Simulation summary

Formula  System  Method  Remark  Energy of the segregated solute minus that of the solute on a substitutional site in bulk Ir [eV]
Ta at the Σ9 (221)[1-10] symmetric tilt grain boundary in fcc Ir  substituting for Ir 0.6 Å from the boundary plane, one solute atom per 0.89 nm²  DFT-r2SCAN  this method missed its lab check  0.50
interfacial Ni in the Ir(111)/Ta-TaN(0001) coincidence interface (Ta-terminated TaN, WC structure type)  substituting on the most compressed Ir site, one solute atom per 1.02 nm², matched at 16:13 surface cells, rotated by 13.9°, TaN strained by 2.7% and 2.7%  DFT-r2SCAN  not checked against measurements; an idealized interface, with no sites tried inside the TaN  -0.23